First-principles data

r2SCAN predicts that the (0001) surface of Sc4CoNi2 (R-3m) has an E$_{surf}$ of 0.96 J/m^2.